DFT results

1. pyrite-type titanium dioxide: MACE-MPA-0 (machine-learned potential) formation energy per atom -2.98 eV per atom [lab value: TiO2 (TiO2 type): formation enthalpy -945 kJ/mol]
2. HfTiSi8C10 (space group Cm): revPBE (remark: doubtful: it includes the strain energy of another functional's geometry) formation energy per atom -0.14 eV per atom
3. tantalum niobium carbide Ta2NbC3 (space group Immm): PET-MAD-S 1.6 (machine-learned potential) mean atomic volume 11.2 A^3/atom
4. Mo-Pb compound MoPb2 (space group P6222), (0001)-oriented surface, 7.6 Å film: PBEsol0 calculated energy band gap 0.00 eV
5. Ge5Si (space group I-4m2), Al substituting for Si, 1 in 5: PBE (remark: doubtful) energy of substitution 0.25 eV
6. ordered Mg2AsBr0.75Cl0.25 (space group R-3m): HSE06@PBE calculated energy band gap 1.36 eV
7. ordered ZrNCl0.5Br0.5, substitutional vanadium on the Zr site (site 1 of 2) in a sheet, 1 in 8: PBE (remark: doubtful) total magnetic moment per cell 1 μB
8. Ge2BiSbTe5(010) (space group Cm), 12.1 Å film: PBE CBM depth below vacuum 4.11 eV
9. NbSi3C4 (space group R3m): r2SCAN lattice parameter a 3.139 angstrom, lattice parameter c 31.80 angstrom
10. Li-Sn compound Li5Sn2 (space group R-3m), (0001)-oriented surface, 6.6 Å film: LDA DOS near E_F (about ±0.2 eV) 0.438 states/eV per atom
11. InGaSc2O6 (space group Cm): mBJ effective mass of electrons 0.54 m_e
12. SrSi2 (strontium disilicide) (space group P4132), (001)-oriented surface, 4.9 Å film: PBE (remark: doubtful: it includes the strain energy of another functional's geometry) surface formation energy 0.85 J m⁻²